Computed values

* LiCa2ScTe4 (P2/m, monoclinic): r²SCAN+rVV10 electron band mass 0.49 m_e
* MgSc2TaN4 (P2/m): r2SCAN interband ε2 at 3 eV 5.7, interband ε2 at 5 eV 4.5